With Boltzmann equation in r2SCAN+rVV10, we obtain for InSbS3 (space group P21/m) a fraction of the phonon thermal conductivity carried by interband tunneling at 300 K (r2SCAN BTE) of 28.58 %, a κ_L anisotropy (max/min) at 300 K from the r²SCAN phonon BTE of 2.08, a lowest principal lattice thermal conductivity at 300 K from the phonon Boltzmann equation with r2SCAN force constants of 0.80 W/(m K), an average relative linewidth ⟨Γ/ω⟩ at 300 K from the r2SCAN phonon Boltzmann equation of 7.15 % and an average κ_L at 300 K (BTE, r2SCAN) of 1.29 W/(m K). Calculations on BaBi2O4 (space group C2/m) (gap: own, wavelength: 532, pitch: 239, height: 266) with Meep, on r2SCAN with the gap of HSE06 yield an efficiency of one zone of a flat lens at a wavelength of 532 nm of 27 %. Calculations on HfH2Te (space group R3m) (gap: HSE06, wavelength: 1550, thickness: 500) with r2SCAN+rVV10 yield a theoretical E_P at the smallest direct gap of 3.28 eV. Calculations on Mg2InSbO6 (space group R3) with hybrid DFT (HSE06) yield a volume of 11.2 A^3/atom. With r2SCAN+rVV10, we obtain for Mg2Sn2AsP3 (210) (space group C2) a γ_surf of 0.90 J/m². Experiment gives BaY2Se4 (Pnma) a density of 5.23 g/cm³ (CaFe2O4 type, pycnometric). With r2SCAN+rVV10, we obtain for BaY2Se4 (space group Pnma) a theoretical density of 5.21 g/cc, a decomposition energy (negative if stable) of -73 meV atom⁻¹ and an atomisation energy per atom of 5.43 eV per atom. Calculations on the (100) surface of RhSbTe (space group P213) with DFT (r2SCAN) yield an ionisation energy of 4.87 eV. Calculations on Y2CSe (space group R-3m) with hybrid DFT (HSE06) yield a lattice thermal conductivity along the most conductive direction at 300 K from the Boltzmann transport equation with HSE06 of 9.15 W/(m K). With DD-r2SCANH with spin-orbit coupling, we obtain for CuSc5S8 (space group F-43m) a theoretical E_g of 2.15 eV. Calculations on In2SiSe (space group I-42d) with r2SCANh yield a net spin moment of 0.00 Bohr magnetons per atom. Calculations on BiSb (space group R3m) with hybrid DFT (HSE06) yield a theoretical minimum direct energy gap of 0.46 eV. Calculations on CaBiO3 (space group R3) with perturbation theory (r2SCAN) yield an ion-clamped dielectric constant passed to AMSET of 4.7. With Boltzmann equation in the hybrid HSE06, with B's mass set to 114.8, we obtain for CuHg2BS4 (space group I-4) (temperature: 300, mass of: B, mass: 114.8) a direction-averaged lattice thermal conductivity κ_lat at 300 K from the HSE06 phonon BTE with one element's atomic mass altered of 1.19 W/(m K), a maximum directional κ_lat at T = 300 K from the phonon BTE with HSE06 force constants and an artificial mass for one element of 1.27 W/(m K), a smallest eigenvalue of κ_lat (HSE06, phonon BTE, T = 300 K, one element's mass altered) of 1.02 W/(m K), a HSE06 BTE anisotropy factor of κ_lat (max/min over directions) at T = 300 K with the mass of one atomic species changed of 1.25, a mean lattice thermal conductivity κ_l at 300 K from HSE06 Boltzmann transport, with all elements monoisotopic and one assigned a different mass of 1.19 W/(m K) and an average phonon linewidth-to-frequency ratio at 300 K from the HSE06 Boltzmann transport equation with the mass of one element altered of 3.68 %. With r2SCAN's bands fitted to HSE06's (with spin-orbit coupling), we obtain for LaRhSe3 (space group Pnma) (temperature: 600, bands: hse06, doping: 19) a signed HSE06+SOC energy gap of the underlying bands (negative = overlap) of 0.65 eV. Calculations on Sr2PbO4 (space group Pbam) with DFT (r2SCAN) yield a wavenumber of the strongest IR band of 254 cm-1, a maximum IR mode intensity of 1464 km/mol per formula unit, a volume-normalized sum of all IR mode intensities of 38.43 km/mol per Å³, an IR intensity ratio I_max/ΣI of 35 % and a maximum zone-center phonon frequency without the nonanalytic correction of 533 cm-1. Calculations on BaTe4O9 (space group C2/c) with DFT (r2SCAN) yield an E_f of -1.46 eV per atom.